Relaxed structures from a DFT study of the recoil ejection of ZnCl from the surface of initially bare wurtzite ZnO(10-10), then modified (O replaced by 2 Cl: 0.7 per nm²); 1 Zn-Cl and 1 Cl-Zn bonds to the surface and whose Zn lies 1.71 Å below the highest atom

They can include metastable forms, forms that only their symmetry keeps from distorting, and reference structures, such as a clean host or a free molecule. Many lattices were held, and may come from another functional. Learned potentials proposed many of the starting structures, and made any amorphous part.

A slab (2 Cl, 63 O and 64 Zn atoms), relaxed in r2SCAN with the first 64 atoms held:
129
Lattice="12.9027 0 0 0 10.3924 0 0 0 25.2" pbc="T T F"
O 1.611 1.972 2
O 4.837 1.972 2
O 8.062 1.972 2
O 11.288 1.972 2
O 1.611 7.168 2
O 4.837 7.168 2
O 8.062 7.168 2
O 11.288 7.168 2
Zn 1.607 0.163 2.344
Zn 4.833 0.163 2.344
Zn 8.059 0.163 2.344
Zn 11.284 0.163 2.344
Zn 1.607 5.359 2.344
Zn 4.833 5.359 2.344
Zn 8.059 5.359 2.344
Zn 11.284 5.359 2.344
Zn 3.224 2.578 2.815
Zn 6.45 2.578 2.815
Zn 9.675 2.578 2.815
Zn 12.901 2.578 2.815
Zn 3.224 7.774 2.815
Zn 6.45 7.774 2.815
Zn 9.675 7.774 2.815
Zn 12.901 7.774 2.815
O 3.22 4.541 2.964
O 6.446 4.541 2.964
O 9.671 4.541 2.964
O 12.897 4.541 2.964
O 3.22 9.737 2.964
O 6.446 9.737 2.964
O 9.671 9.737 2.964
O 12.897 9.737 2.964
O 0.003 1.941 4.765
O 3.228 1.941 4.765
O 6.454 1.941 4.765
O 9.68 1.941 4.765
O 0.003 7.137 4.765
O 3.228 7.137 4.765
O 6.454 7.137 4.765
O 9.68 7.137 4.765
Zn -0.001 5.179 4.878
Zn 3.225 5.179 4.878
Zn 6.45 5.179 4.878
Zn 9.676 5.179 4.878
Zn -0.001 10.376 4.878
Zn 3.225 10.376 4.878
Zn 6.45 10.376 4.878
Zn 9.676 10.376 4.878
Zn 1.616 2.556 5.675
Zn 4.841 2.556 5.675
Zn 8.067 2.556 5.675
Zn 11.293 2.556 5.675
Zn 1.616 7.752 5.675
Zn 4.841 7.752 5.675
Zn 8.067 7.752 5.675
Zn 11.293 7.752 5.675
O 1.612 4.53 5.758
O 4.838 4.53 5.758
O 8.064 4.53 5.758
O 11.289 4.53 5.758
O 1.612 9.726 5.758
O 4.838 9.726 5.758
O 8.064 9.726 5.758
O 11.289 9.726 5.758
O 1.59 1.943 7.593
O 8.053 1.927 7.551
O 11.305 1.927 7.552
O 4.89 1.963 7.609
Zn 11.302 5.12 7.647
Zn 8.04 5.162 7.608
O 1.611 7.099 7.559
O 4.845 7.094 7.563
O 8.051 7.125 7.556
O 11.292 7.098 7.561
Zn 4.836 10.377 7.648
Zn 1.608 5.11 7.666
Zn 4.838 5.108 7.661
Zn 1.605 10.364 7.662
Zn 8.076 10.353 7.652
Zn 11.294 10.354 7.661
Zn 3.227 2.574 8.443
Zn 9.679 2.574 8.433
Zn 9.679 7.744 8.439
Zn 0.001 7.777 8.438
Zn 3.224 7.764 8.432
Zn 6.446 7.789 8.428
O 9.641 4.546 8.531
O 3.231 9.726 8.55
O 9.68 9.693 8.545
Zn 6.527 2.528 8.592
Zn 12.863 2.519 8.582
O 3.23 4.529 8.583
O 6.474 4.511 8.593
O 12.897 4.487 8.558
O 0.003 9.736 8.591
O 6.448 9.746 8.561
O 9.702 1.929 10.248
O 0.015 7.067 10.343
O 3.242 1.933 10.375
Zn 9.788 5.102 10.395
Zn 6.329 5.204 10.42
O 3.243 7.122 10.361
O 9.63 7.069 10.359
O 6.46 7.152 10.367
O 12.836 1.928 10.506
O 6.558 1.973 10.54
Zn 12.9 5.087 10.499
Zn 3.209 5.156 10.544
Zn 3.22 10.359 10.496
Zn 6.446 10.376 10.487
Zn 9.773 10.369 10.479
Zn 0 10.353 10.579
Zn 1.604 2.705 11.028
Zn 11.288 7.825 10.996
Zn 1.605 7.908 10.998
Zn 4.831 7.972 11.002
Zn 8.075 8.004 10.997
Zn 4.857 2.707 11.06
O 11.295 4.499 11.327
O 11.304 9.637 11.335
O 1.634 9.723 11.347
O 4.846 9.786 11.344
O 8.096 9.829 11.305
Zn 11.183 2.606 11.41
O 1.613 4.529 11.359
O 4.826 4.539 11.357
Zn 8.239 2.167 11.518
Cl 8.029 4.609 11.913
Cl 9.763 1.915 13.227
